DFT results

DFT (PBEsol) predicts that Sr3Bi2 (tristrontium dibismuthide) (R-3c) has a formation enthalpy of -0.83 eV/atom.
DFT (PBEsol) gives PtPd8Sn2 (Immm) a formation enthalpy of -0.34 eV/atom.
hybrid DFT (HSE06) predicts that Cs3RbAu4O4 (Imm2) has a formation enthalpy of -0.80 eV/atom.
DFT (PBEsol) predicts that Cu2Co2Al7 (C2/m) has a formation enthalpy of -0.30 eV/atom.
DFT (PBEsol) gives SrCa5Pt3Li3 (Cm) a formation enthalpy of -0.45 eV/atom.
PET-OMat-S (machine-learned potential) gives IrAl6Si2 (P-62m) a formation enthalpy of -0.25 eV/atom.
hybrid DFT (HSE06) gives Cu8Sn3 (C2/m) a formation enthalpy of 0.01 eV/atom.
MACE-MPA-0 (machine-learned potential) predicts that SnGeSiO6 (P312) has a formation enthalpy of -2.11 eV/atom.
DFT (r2SCAN) gives KRhSe2 (P-3m1) a formation enthalpy of -0.87 eV/atom.
DFT (PBEsol) gives Ba3Rh3Cu2IrSn6 (F222) (remark: doubtful: it relaxed to a cell whose proportions differ from the given one's by over 8%) a formation enthalpy of -0.45 eV/atom.
MACE-MPA-0 (machine-learned potential) gives Ta4IrPdNi2Si8 (Cm) (remark: doubtful: it relaxed to a cell whose proportions differ from the given one's by over 8%) a formation enthalpy of -0.40 eV/atom.
vdW-DF3-opt2 gives NbW3Mo2 (Imma) (remark: doubtful: it includes the strain energy of another functional's geometry) a formation enthalpy of -0.07 eV/atom.